According to GGA-PBEsol, Mg2Zn3S4Se (space group R3m) (on the lattice of Mg2Cd3S4Se) has a lowest optical phonon at the zone centre (negative if imaginary) of 38.65 cm⁻¹.
According to HSE, AlSiP (space group P3m1) (uniaxial strain ε = -1.5% along [0001]) has a calculated band gap of 1.67 eV.
According to r²SCAN, ZnPt₆Mg (space group Fm3̄m) has a formation energy of -0.49 eV/atom.
At the PBEsol+D3(BJ) level, Al₂InBN₄ (space group P4̄2m) (+3% (001) biaxial strain, out-of-plane dimension fixed) shows a calculated band gap of 1.73 eV.
At the M08-SO level, TiSi₃C₄ (space group Amm2) shows a calculated smallest direct gap of 5.099 eV.
At the GGA-PBEsol level, NiPt5Fe2 (space group I4/mmm) (-2.4% biaxial strain in the (001) plane) shows a volume of 13.5 Å³/atom.
At the LDA level, ZnRbAs (space group P6₃/mmc) shows a hole mass (harmonic mean over directions) of 0.074 m_e, a shear modulus (Hill average) of 26.39 GPa, a Young's modulus (Hill average) of 64.67 GPa, an elastic constant C11 of 108.4 GPa and an elastic constant C12 of 33.21 GPa.
At the HSE level, Ga₂Zn₃Pd₃Ba₃Si (space group Cm) shows a volume of 24.7 Å³/atom.
According to HSE, In2AlNP2 (space group P3m1) has a bulk modulus of 90 GPa.
According to GGA-PBEsol, Ti2N2Se (space group P-3m1) has a density of states within about 0.2 eV of the Fermi level of 0.170 states/eV per atom.
At the SevenNet-0+D3(BJ) (machine-learned potential) level, CuS₂Cl (space group C222₁) shows a volume of 21.6 Å³/atom.
At the HSE06+D3(BJ) level, PoSe₂ (space group C2/m) (remark: doubtful) shows an electron effective mass of 0.11 m_e.